{"compound": "a rearranged form of amorphous SiO2 with free OH, after adsorbing 2.8 HF per nm²", "system": "1.45 nm² cell", "method": "r2SCAN+rVV10", "remark": "a rebuilt layer, which a real surface needn't reach; from a provisional projection; one patch of a glass that a learned potential made", "ICOHP before modification, averaged over the intact back bonds between O and lifted surface Si bound to 1 added F [eV]": -8.88, "bond-averaged ICOHP after modification between a lifted surface Si bound to 1 added F and the O neighbours to which it is still back-bonded [eV]": -9.00}